Sn3ZnMg2O6 (Fmm2, #42) by DFT-HSE06 (remark: doubtful: it includes the strain energy of another functional's geometry) → mixing energy relative to MgSnO2 and ZnSnO2 in the I4mm structure 5.493 meV atom⁻¹